Computed values

r2SCAN+rVV10 run on free-standing (110) slab of polar orthorhombic (Pca21) HfO2 with 8 cation layers, polar axis ∥ c, surface O-to-Cl exchange (2 Cl per O) at a coverage of 1 exchanged O per 36 Å² on each face (remark: not checked against measurements) finished: average bond length in cation layer 1 from the surface (averaged over both surfaces) = 2.155 angstrom, average bond length in cation layer 2 from the surface (averaged over both surfaces) = 2.123 angstrom, average bond length in cation layer 3 from the surface (averaged over both surfaces) = 2.128 angstrom, average bond length in cation layer 4 from the surface (averaged over both surfaces) = 2.128 angstrom
r2SCAN+rVV10 run on freestanding (010)-oriented brookite (Pbca) TiO2 film 4 cation layers thick, hkl relative to a 9.2 Å × 5.4 Å × 5.1 Å cell, unpassivated (remark: not checked against measurements) finished: average bond length in cation layer 1 from the surface (averaged over both surfaces) = 1.872 angstrom, average bond length in cation layer 2 from the surface (averaged over both surfaces) = 1.929 angstrom
r2SCAN+rVV10 run on a free-standing (101) film of 4 cation layers cut from polar orthorhombic (Pca21) ZrO2, polar axis c, with 3 H2O taken up on each face and 1 × (H⁺ taken off on the positive face and H⁺ added on the negative face) per 37 Å² cell (remark: not checked against measurements) finished: average bond length in cation layer 1 from the positive polar surface = 2.112 angstrom, average bond length in cation layer 2 from the positive polar surface = 2.178 angstrom, average bond length in cation layer 3 from the positive polar surface = 2.153 angstrom, average bond length in cation layer 4 from the positive polar surface = 2.150 angstrom
r2SCAN+rVV10 run on a free-standing (010) film of 4 cation layers cut from polar orthorhombic (Pca21) Hf0.5Zr0.5O2, polar axis c, Hf and Zr in alternate planes, with 2 × (O replaced by 2 F) on each face per 27 Å² cell (remark: not checked against measurements; it may have no barrier to the lower form; only metastable) finished: average bond length d_avg in cation layer 1 counted from the side where the vacuum level is higher = 2.086 angstrom, average bond length d_avg in cation layer 2 counted from the side where the vacuum level is higher = 2.138 angstrom, average bond length d_avg in cation layer 3 counted from the side where the vacuum level is higher = 2.137 angstrom, average bond length d_avg in cation layer 4 counted from the side where the vacuum level is higher = 2.104 angstrom